Simulation summary

Within PET-OMat-S (machine-learned potential), orthorhombic CsTiSSe (Pmm2, no. 25) is found to have a frequency of the lowest Γ-point optical mode (negative values denote imaginary frequencies) of 40.50 cm-1.